Simulation summary

1. Ta4NiAs in #97: DFT-r2SCAN density 14.83 g/cm³, energy above competing phases -65 meV/atom, cohesive energy 6.99 eV/atom, states at Fermi level 0.51 per eV per atom
2. tetragonal BaO2(001) covered by rhombohedral RbLaS2(0001), fit 3: r2SCAN+rVV10 work of separation 0.200 J/m², shortest distance across 2.73 Å, interface dipole 0.00204 eV
3. amorphous ZrO2 covered by Os: DFT-r2SCAN (remark: a learned potential made the glass) work function of the parted electrode 4.88 eV, unrelaxed work of separation 2.54 J/m²
4. rhombohedral Al2O3(0001)/triclinic In4Sn3O12(001) heterostructure: r2SCAN+rVV10 with HSE06 band edges valence offset (film less substrate) 1.63 eV, conduction offset (film less substrate) 7.05 eV
5. interface of Sn0.125Ge0.875 with Ge0.65625Si0.34375 on a (001) Si0.375Ge0.625 substrate: HSE06 with spin–orbit coupling electron barrier from the first layer into the second 0.00761 eV, hole barrier from the first layer into the second 0.608 eV, theoretical second layer's gap 0.937 eV
6. amorphous HfO2 covered by Sc: DFT-r2SCAN (remark: a learned potential made the glass) work function of the parted electrode 3.22 eV, unrelaxed work of separation 4.46 J/m²
7. P4/nmm BiOBr(001) on P-4m2 Ga2AsP(001) [zincblende (100)]: r2SCAN+rVV10 with HSE06 band edges valence offset (film less substrate) -3.17 eV, conduction offset (film less substrate) -2.13 eV
8. cubic SrTiO3(100)/tetragonal BaMoO4(001) heterostructure: r2SCAN+rVV10 with HSE06 band edges valence offset (film less substrate) 1.60 eV, conduction offset (film less substrate) -0.590 eV
9. cubic LiI(110)/post-perovskite CaPtO3(110) heterostructure: r2SCAN+rVV10 with HSE06 band edges valence offset (film less substrate) -0.368 eV, conduction offset (film less substrate) 1.49 eV
10. cubic CaS(100) covered by orthorhombic Y4C5(100): r2SCAN+rVV10 (remark: this method failed a lab check: work of separation) work of separation 0.664 J/m²
11. Cmcm CaAg(001) on Fm-3m NaCl(100): r2SCAN+rVV10 with HSE06 band edges (remark: this method failed a lab check: a barrier's change between two metals on one substrate) electron barrier 1.03 eV, hole barrier 5.65 eV
12. amorphous Mg0.5Si0.5O0.91N0.39 on 4H-SiC: r2SCAN with hybrid band edges (remark: a learned potential made the glass) hole barrier 1.11 eV
13. t-ZrO2(001) covered by fcc Ni(100): r2SCAN+rVV10 shortest distance across 1.98 Å, interface dipole 0.499 eV
14. Sc3P in Pnma, (111) surface: DFT-r2SCAN work function 3.05 eV
15. P63/mmc WS2(0001) on P63/mmc MoS2(0001): r2SCAN+rVV10 with HSE06 band edges valence offset (film less substrate) 0.230 eV, conduction offset (film less substrate) 0.288 eV
16. CrB-type NiB(111)/hexagonal GaN(10-10): r2SCAN+rVV10 with HSE06 band edges (remark: this method failed a lab check: a barrier's change between two metals on one substrate) electron barrier 1.25 eV, hole barrier 1.95 eV
17. P63mc CdS(11-20) on P-3m1 MgCl2(0001): r2SCAN+rVV10 with HSE06 band edges valence offset (film less substrate) 2.37 eV, conduction offset (film less substrate) -2.44 eV
18. cubic K2Se(111) covered by cubic Fe4N(111): r2SCAN+rVV10 (remark: this method failed a lab check: work of separation) work of separation 0.773 J/m²
19. Fm-3m Au(100) on Pm-3m KZnF3(100): r2SCAN+rVV10 shortest distance across 2.91 Å, interface dipole -0.0735 eV
20. film of Ti on GaP(100): DFT-r2SCAN interface energy -1.70 J/m²
21. cubic Tl2PtCl6(110) covered by face-centered cubic Pt(110): r2SCAN+rVV10 shortest distance across 2.30 Å, interface dipole -0.358 eV
22. interface of Ga0.6875In0.3125As with In0.25Al0.75As0.125P0.875 on a (001) In0.25Ga0.75As substrate: HSE06 with spin–orbit coupling electron barrier from the first layer into the second 0.340 eV, hole barrier from the first layer into the second 0.674 eV, theoretical first layer's gap 0.809 eV, theoretical second layer's gap 1.82 eV
23. MoN on GaP(110): r2SCAN with HSE06 band edges (remark: this method failed a lab check: a barrier's change between two contacts on one III–V crystal; this method failed a lab check: a barrier's change between two nitrides or other such compounds on Si or Ge) electron barrier 1.15 eV, hole barrier 1.09 eV
24. amorphous HfO2 covered by Hf: r2SCAN with HSE06 band edges (remark: a learned potential made the glass; doubtful) hole barrier 4.42 eV